DFT results

a-GaZnO (Ga:Zn = 1:1), O atom (neighbours Ga at 1.87 Å (which has 4 O), Ga at 1.87 Å (4 O), Zn at 2.04 Å (4 O), Zn at 2.41 Å (4 O); 3.22 Å from the defect) at an O vacancy holding one H (charge -1; as H on metal; the missing O was bonded to 1 Ga and 2 Zn; nearest metals Zn at 1.5 Å, Zn at 2.1 Å, Ga at 2.7 Å, Ga at 2.9 Å and Ga at 3.4 Å); HSE06 on r²SCAN geometries (remark: such values missed their lab check; a learned potential made the glass; metals trap two of the electrons); ¹⁷O quadrupole coupling C_Q (eQV_zz/h) 2.87 MHz; asymmetry ηQ of the quadrupole coupling tensor 0.56
amorphous form of Ga₂O₃, O atom (bonded to 2 Ga; to 3 Ga without the defect; 2.88 Å from the defect) at an O vacancy holding one H (charge -1; as H on metal; the missing O was bonded to 3 Ga; nearest metals Ga at 1.5 Å, Ga at 1.8 Å, Ga at 2.2 Å, Ga at 3.3 Å and Ga at 3.4 Å); HSE06 on r²SCAN geometries (remark: such values missed their lab check; a learned potential made the glass; metals trap two of the electrons); ¹⁷O quadrupole coupling C_Q (eQV_zz/h) 5.94 MHz
amorphous InGaZnO_x (In/Ga/Zn molar ratio 2/1/2), O atom (bonded to 1 In, 1 Ga and 1 Zn at 1.84 to 2.14 Å), defect-free, quenched sample 7; HSE06 on r²SCAN geometries (remark: such values missed their lab check; a learned potential made the glass); ¹⁷O quadrupole coupling C_Q (eQV_zz/h) 4.46 MHz
a-InGaO (In:Ga = 3:1), O atom (bonded to 2 In and 1 Ga; 3.26 Å from the defect) (the lower in coupling of 2 such) at two interstitial H from a split H2 (charge 0; as one H on metal and a hydroxyl; the metals nearest to either H are In at 1.9 Å, In at 2.4 Å, Ga at 2.4 Å, In at 2.5 Å and In at 2.9 Å); HSE06 on r²SCAN geometries (remark: such values missed their lab check; a learned potential made the glass); ¹⁷O quadrupole coupling C_Q (eQV_zz/h) 4.21 MHz
amorphous InGaZnO_x (In/Ga/Zn molar ratio 3/2/1), O atom (bonded to 2 In and 1 Ga at 1.83 to 2.13 Å), defect-free, quenched sample 7; HSE06 on r²SCAN geometries (remark: such values missed their lab check; a learned potential made the glass); ¹⁷O quadrupole coupling C_Q (eQV_zz/h) 5.46 MHz
a-InGaO (In:Ga = 1:5), O atom (bonded to 3 Ga at 1.81 to 1.91 Å), defect-free, quenched sample 5; HSE06 on r²SCAN geometries (remark: such values missed their lab check; a learned potential made the glass); ¹⁷O quadrupole coupling C_Q (eQV_zz/h) 5.83 MHz
a-GaZnO (Ga:Zn = 5:1), O atom (bonded to 3 Ga; 3.21 Å from the defect) at interstitial H (charge +1; as a hydroxyl; nearest metals Ga at 2.3 Å, Zn at 2.3 Å, Ga at 2.7 Å, Ga at 3.0 Å and Ga at 3.6 Å); HSE06 on r²SCAN geometries (remark: such values missed their lab check; a learned potential made the glass); ¹⁷O quadrupole coupling C_Q (eQV_zz/h) 6.69 MHz
amorphous In-Ga oxide (In:Ga = 1:2), O atom (bonded to 3 Ga at 1.80 to 2.20 Å), defect-free, quenched sample 4; DFT (r2SCAN) (remark: such values missed their lab check; a learned potential made the glass); ¹⁷O quadrupole coupling C_Q (eQV_zz/h) -4.16 MHz; asymmetry ηQ of the quadrupole coupling tensor 0.89
a-GaZnO (Ga:Zn = 2:1), O atom (bonded to 2 Ga and 1 Zn; 3.77 Å from the defect) at interstitial H (charge -1; as a hydroxyl; nearest metals Ga at 2.5 Å, Zn at 2.5 Å, Zn at 2.5 Å, Ga at 3.0 Å and Ga at 3.0 Å); DFT (r2SCAN) (remark: such values missed their lab check; a learned potential made the glass; metals trap two of the electrons; includes a lasting rearrangement of the glass); ¹⁷O quadrupole coupling C_Q (eQV_zz/h) 5.08 MHz; asymmetry ηQ of the quadrupole coupling tensor 0.15
amorphous In-Ga-Zn oxide (In:Ga:Zn = 1:2:1), O atom (bonded to 2 Ga and 1 Zn at 1.83 to 1.96 Å), defect-free, quenched sample 8; DFT (r2SCAN) (remark: such values missed their lab check; a learned potential made the glass); ¹⁷O quadrupole coupling C_Q (eQV_zz/h) 5.04 MHz; asymmetry ηQ of the quadrupole coupling tensor 0.35
a-GaZnO (Ga:Zn = 1:2), O atom (bonded to 1 Ga and 2 Zn; 2.92 Å from the defect) at an O vacancy holding one H (charge +1; as H on metal; the missing O was bonded to 1 Ga and 2 Zn; nearest metals Ga at 1.8 Å, Zn at 1.9 Å, Zn at 2.6 Å, Zn at 3.4 Å and Ga at 3.4 Å); LAK on r²SCAN geometries (remark: such values missed their lab check; a learned potential made the glass); ¹⁷O quadrupole coupling C_Q (eQV_zz/h) 4.89 MHz
amorphous InGaZnO_x (In/Ga/Zn molar ratio 2/3/1), O atom (bonded to 1 In and 2 Ga; 2.86 Å from the defect) at an O vacancy with one H 2.5 Å away (charge -1; as H on metal; the missing O was bonded to 2 In, 1 Ga and 1 Zn; the metals nearest to the vacant site are In at 1.6 Å, Ga at 1.7 Å, Zn at 2.3 Å, In at 2.6 Å and In at 3.5 Å); DFT (r2SCAN) (remark: such values missed their lab check; a learned potential made the glass; metals trap two of the electrons, and in HSE06 such forms are almost never as stable as charge +1); ¹⁷O quadrupole coupling C_Q (eQV_zz/h) 4.76 MHz; asymmetry ηQ of the quadrupole coupling tensor 0.46
amorphous InGaZnO_x (In/Ga/Zn molar ratio 2/1/3), O atom (bonded to 2 In and 1 Ga; 2.33 Å from the defect) at interstitial H (charge +1; as a hydroxyl; nearest metals Zn at 2.6 Å, Ga at 2.8 Å, In at 2.8 Å, In at 2.8 Å and Ga at 2.9 Å); LAK on r²SCAN geometries (remark: such values missed their lab check; a learned potential made the glass; includes a lasting rearrangement of the glass); ¹⁷O quadrupole coupling C_Q (eQV_zz/h) 4.24 MHz
a-GaZnO (Ga:Zn = 1:5), O atom (bonded to 1 Ga and 2 Zn; 3.24 Å from the defect) at an O vacancy holding one H (charge +1; as H on metal; the missing O was bonded to 1 Ga and 3 Zn; nearest metals Ga at 1.8 Å, Zn at 2.0 Å, Zn at 2.5 Å, Zn at 2.7 Å and Ga at 3.2 Å); HSE06 on r²SCAN geometries (remark: such values missed their lab check; a learned potential made the glass); ¹⁷O quadrupole coupling C_Q (eQV_zz/h) 6.09 MHz
a-InGaO (In:Ga = 2:1), O atom (bonded to 3 In and 1 Ga; 3.72 Å from the defect) at an O vacancy holding one H (charge +1; as H on metal; the missing O was bonded to 4 In; nearest metals In at 2.2 Å, In at 2.2 Å, In at 2.4 Å, In at 2.6 Å and In at 3.6 Å); DFT (r2SCAN) (remark: such values missed their lab check; a learned potential made the glass); ¹⁷O quadrupole coupling C_Q (eQV_zz/h) -1.37 MHz; asymmetry ηQ of the quadrupole coupling tensor 0.62
amorphous In-Zn oxide (In:Zn = 5:1), O atom (bonded to 1 In and 3 Zn; 3.26 Å from the defect) at an O vacancy with one H 2.3 Å away (charge -1; as H on metal; the missing O was bonded to 1 In and 2 Zn; the metals nearest to the vacant site are Zn at 1.5 Å, Zn at 1.6 Å, In at 1.8 Å, In at 3.0 Å and In at 3.7 Å); LAK on r²SCAN geometries (remark: such values missed their lab check; a learned potential made the glass; it may ionize in a larger cell; metals trap two of the electrons, and in HSE06 such forms are almost never as stable as charge +1); ¹⁷O quadrupole coupling C_Q (eQV_zz/h) 3.01 MHz
amorphous InGaZnO_x (In/Ga/Zn molar ratio 2/2/1), O atom (bonded to 4 In; to 3 In without the defect; 3.24 Å from the defect) at interstitial H (charge +1; as a hydroxyl; nearest metals In at 2.7 Å, Zn at 2.9 Å, In at 3.0 Å, Zn at 3.0 Å and In at 3.0 Å); HSE06 on r²SCAN geometries (remark: such values missed their lab check; a learned potential made the glass; includes a lasting rearrangement of the glass); ¹⁷O quadrupole coupling C_Q (eQV_zz/h) 2.70 MHz
amorphous InGaZnO_x (In/Ga/Zn molar ratio 3/1/1), O atom (bonded to 3 In and 1 Ga at 2.00 to 2.31 Å), defect-free, quenched sample 7; HSE06 on r²SCAN geometries (remark: such values missed their lab check; a learned potential made the glass); ¹⁷O quadrupole coupling C_Q (eQV_zz/h) -2.05 MHz
a-InZnO (In:Zn = 2:1), O atom (bonded to 4 In at 2.13 to 2.29 Å), defect-free, quenched sample 4; DFT (r2SCAN) (remark: such values missed their lab check; a learned potential made the glass); ¹⁷O quadrupole coupling C_Q (eQV_zz/h) -1.37 MHz; asymmetry ηQ of the quadrupole coupling tensor 0.80
amorphous InGaZnO4 of low density (5.24 g/cm³), O atom (bonded to 3 In; 3.52 Å from the defect) at an O vacancy with one H 4.2 Å away (charge -1; as H on metal; the missing O was bonded to 2 In and 1 Zn; the metals nearest to the vacant site are In at 1.6 Å, In at 1.8 Å, Zn at 2.2 Å, Zn at 2.6 Å and In at 3.4 Å); DFT (r2SCAN) (remark: such values missed their lab check; a learned potential made the glass; metals trap two of the electrons, and in HSE06 such forms are almost never as stable as charge +1; the sign means little, as η is near 1); ¹⁷O quadrupole coupling C_Q (eQV_zz/h) 1.96 MHz; asymmetry ηQ of the quadrupole coupling tensor 0.91
a-InZnO (In:Zn = 1:5), O atom (bonded to 4 Zn; 3.28 Å from the defect) at an O vacancy holding one H (charge +1; as H on metal; the missing O was bonded to 1 In and 3 Zn; nearest metals Zn at 2.0 Å, Zn at 2.2 Å, In at 2.6 Å, Zn at 2.7 Å and Zn at 3.2 Å); HSE06 on r²SCAN geometries (remark: such values missed their lab check; a learned potential made the glass); ¹⁷O quadrupole coupling C_Q (eQV_zz/h) 3.75 MHz
amorphous InGaZnO_x (In/Ga/Zn molar ratio 1/4/1), O atom (bonded to 3 Ga; 2.70 Å from the defect) at an O vacancy (charge +2; the missing O was bonded to 3 Ga; nearest metals Ga at 1.6 Å, Ga at 2.3 Å, Ga at 3.0 Å, Ga at 3.2 Å and Ga at 3.3 Å); DFT (r2SCAN) (remark: such values missed their lab check; a learned potential made the glass; includes a lasting rearrangement of the glass); ¹⁷O quadrupole coupling C_Q (eQV_zz/h) 5.51 MHz; asymmetry ηQ of the quadrupole coupling tensor 0.10
amorphous InGaZnO_x (In/Ga/Zn molar ratio 1/1/2), O atom (bonded to 1 Ga and 3 Zn at 1.86 to 2.00 Å), defect-free, quenched sample 7; HSE06 on r²SCAN geometries (remark: such values missed their lab check; a learned potential made the glass); ¹⁷O quadrupole coupling C_Q (eQV_zz/h) 1.68 MHz
a-InGaO (In:Ga = 1:1), O atom (bonded to 2 In and 1 Ga; 2.62 Å from the defect) at interstitial H (charge -1; as H on metal; nearest metals In at 1.8 Å, In at 2.0 Å, Ga at 3.1 Å, Ga at 3.5 Å and Ga at 3.7 Å); HSE06 on r²SCAN geometries (remark: such values missed their lab check; a learned potential made the glass; usually not the lowest form at this charge); ¹⁷O quadrupole coupling C_Q (eQV_zz/h) 4.68 MHz
amorphous In-Zn oxide (In:Zn = 1:1), O atom (bonded to 2 In and 2 Zn; 3.16 Å from the defect) at interstitial H (charge -1; as a hydroxyl; nearest metals In at 2.2 Å, Zn at 2.3 Å, Zn at 2.3 Å, Zn at 2.5 Å and Zn at 2.8 Å); HSE06 on r²SCAN geometries (remark: such values missed their lab check; a learned potential made the glass; it may ionize in a larger cell; metals trap two of the electrons, and in HSE06 such forms are almost never as stable as charge +1); ¹⁷O quadrupole coupling C_Q (eQV_zz/h) -2.33 MHz
a-InZnO (In:Zn = 1:3), O atom (bonded to 4 Zn; 3.01 Å from the defect) at an O vacancy holding one H (charge +1; as H on metal; the missing O was bonded to 1 In and 3 Zn; nearest metals Zn at 1.8 Å, In at 2.1 Å, Zn at 2.5 Å, Zn at 2.6 Å and Zn at 2.9 Å); LAK on r²SCAN geometries (remark: such values missed their lab check; a learned potential made the glass); ¹⁷O quadrupole coupling C_Q (eQV_zz/h) -1.68 MHz
amorphous InGaZnO_x (In/Ga/Zn molar ratio 1/3/6), O atom (bonded to 2 Ga and 1 Zn; 3.44 Å from the defect) at an O vacancy holding one H (charge -1; as H on metal; the missing O was bonded to 1 Ga and 3 Zn; nearest metals Ga at 1.8 Å, Zn at 2.0 Å, Zn at 2.0 Å, Zn at 2.6 Å and In at 3.3 Å); LAK on r²SCAN geometries (remark: such values missed their lab check; a learned potential made the glass; it may ionize in a larger cell; metals trap two of the electrons, and in HSE06 such forms are almost never as stable as charge +1); ¹⁷O quadrupole coupling C_Q (eQV_zz/h) 4.49 MHz
amorphous In-Ga-Zn oxide (In:Ga:Zn = 1:3:2), O atom (bonded to 2 In, 1 Ga and 1 Zn; 2.79 Å from the defect) at an O vacancy holding one H (charge +1; as H on metal; the missing O was bonded to 2 In, 1 Ga and 1 Zn; nearest metals In at 2.0 Å, Zn at 2.1 Å, In at 2.4 Å, Ga at 3.0 Å and Ga at 3.3 Å); DFT (r2SCAN) (remark: such values missed their lab check; a learned potential made the glass); ¹⁷O quadrupole coupling C_Q (eQV_zz/h) 3.31 MHz; asymmetry ηQ of the quadrupole coupling tensor 0.48